Computed values

ordered Ge0.25Si0.75 (space group Cmcm, orthorhombic)
functional: r2SCAN
Voigt–Reuss–Hill shear modulus: 66.34 GPa
Hill-averaged Young's modulus: 160.1 GPa
Poisson's ratio (Voigt–Reuss–Hill average): 0.207
empirical Vickers hardness estimate: 10.02 GPa
longitudinal wave speed cL in a polycrystal: 7.551 km/s

YNi4Cu (space group F-43m)
functional: SevenNet-0 (machine-learned potential)
Voigt–Reuss–Hill shear modulus: 39.60 GPa
Hill-averaged Young's modulus: 109.3 GPa
elastic constant C11: 196.0 GPa
elastic constant C12: 130.9 GPa
elastic constant C44: 45.16 GPa
Poisson's ratio (Voigt–Reuss–Hill average): 0.381

Na3Ag3Sb2 (space group R-3m, rhombohedral)
functional: PBEsol
Voigt–Reuss–Hill shear modulus: 14.01 GPa
Hill-averaged Young's modulus: 36.34 GPa
elastic constant C11: 59.86 GPa
elastic constant C12: 19.27 GPa
elastic constant C13: 15.77 GPa
elastic constant C33: 49.14 GPa

InBiTe2 (space group R3m, rhombohedral)
functional: PBEsol
Voigt–Reuss–Hill shear modulus: 15.19 GPa
Hill-averaged Young's modulus: 39.21 GPa
elastic constant C11: 44.75 GPa
elastic constant C12: 19.52 GPa
elastic constant C13: 24.03 GPa
elastic constant C33: 60.32 GPa